Simulation summary

formula & space group & method & ΔE(VB1–VB2) [eV] \\
\hline
C16H14N8S2 & P21/c & r²SCAN+rVV10 & 0.00 \\